Computed values

- YPd5Si2 in Immm: r2SCAN meta-GGA resistivity times mean free path along worst axis 25.3 ×10⁻¹⁶ Ω m²
- LaGa2Al in Cmcm: r2SCAN meta-GGA resistivity times mean free path along worst axis 35.3 ×10⁻¹⁶ Ω m²